Simulation summary

CrSe (#129); r2SCAN+rVV10; ρ_calc 5.07 g/cm3; decomposition energy (negative if stable) 196 meV per atom; cohesive energy 3.75 eV/atom [observed: CrSe (P63/mmc): density 6.1 g/cm³]